DFT results

tetragonal Ga3Al3N4P2 (No. 115), substitutional Se impurity at the P site, on 1 of 8 sublattice sites
functional: GGA-PBEsol
substitution energy E_sub: 0.5 eV

Ba4Bi2O (P21/m), neutral Bi vacancy (8-fold site), 28-atom cell, from the pure elements
functional: GGA-PBEsol
energy of formation: 3.0 eV

tetragonal MgZr3Co2 (No. 123)
functional: EAM (force field)
C44: 63.15 GPa
νH: 0.343
longitudinal sound speed in the polycrystalline material: 5.112 km/s
polycrystalline shear wave velocity: 2.498 km/s
Debye temperature ΘD from the average sound velocity: 318.2 K

tetragonal Zr3Sb4 (No. 139), substitutional Hf impurity at the Zr site (14-fold site), on 1 of 15 sublattice sites
functional: mBEEF
remark: doubtful: it includes the strain energy of another functional's geometry
substitution energy E_sub: 0.6 eV

ZnAg2SiS4 (Fmm2)
functional: BLYP
remark: doubtful
mh* (harmonic average over directions): 1.054 m_e

tetragonal Ca2YAg (No. 99), (1 1 0) slab, slab thickness = 10.3 Å
functional: HSE06 hybrid DFT
N(E) within ~0.2 eV of EF: 0.863 states/eV per atom

tetragonal CaAg4P2 (No. 136), (0 0 1) slab, slab thickness = 4.1 Å
functional: optB88-vdW
theoretical E_gap: 0.6 eV

tetragonal Li2CdSiS4 (No. 82), substitutional vanadium impurity at the Si site, on 1 of 4 sublattice sites
functional: MVS
total spin magnetic moment of the cell: 1.001 μB
largest on-site spin moment: 0.937 μB

hexagonal NbMo3S4Se4 (No. 187)
functional: r2SCAN+rVV10
remark: doubtful: it includes the strain energy of another functional's geometry
formation enthalpy: -0.9 eV atom⁻¹

zinc-blende ZnS (F-43m), Pt substituting for Zn, 1 in 16
functional: GGA-PBEsol
theoretical largest gap near EF: 1.045 eV
theoretical ε(lowest unoccupied) − ε(highest occupied): 0.000 eV
lab value: undoped ZnS (sphalerite, F-43m): band gap = 3.54 eV (298 K)

BiAt (C2/m), As substituting for Bi (3-fold site), 1 in 12
functional: HSE06+D3(BJ)
remark: doubtful: it includes the strain energy of another functional's geometry
substitution energy E_sub: 0.2 eV

cubic Sc2IrCu (No. 225), substitutional Zr impurity at the Sc site, on 1 of 16 sublattice sites
functional: HSE06 hybrid DFT
N(E) within ~0.4 eV of EF: 0.466 states/eV per atom

Ca4Pt3 (R-3m), neutral Pt interstitial, 28-atom cell
functional: r2SCAN+SOC
N(E) within ~0.4 eV of EF: 0.324 states/eV per atom

rhombohedral Be2CdZn2Se5 (No. 160), neutral interstitial Be, 40 atoms/cell
functional: r2SCAN0+SOC
theoretical ε(lowest unoccupied) − ε(highest occupied): 1.832 eV

trigonal CoAl11 (No. 164), neutral interstitial B atom, Co-rich limit, 48-atom supercell
functional: HSE06 hybrid DFT
remark: doubtful: it includes the strain energy of another functional's geometry
energy of formation: 1.1 eV

tetragonal InGaAsSb (No. 99), (1 1 0) slab, slab thickness = 13.4 Å
functional: r2SCAN meta-GGA
mean NN distance: 2.624 Å
z_max − z_min of the slab's atomic positions: 11.67 Å
separation of the closest pair of atoms: 2.570 Å